DFT results

Q: What does HSE06 at r2SCAN's lattice give for the complex formed by Ge replacing Si and P replacing Si in 4H-silicon carbide (P6_3mc, no. 186) (4H polytype, charge +1, Cs symmetry)?
A: The mean P–C distance (defect P to 4 C neighbours) is 1.816 angstrom.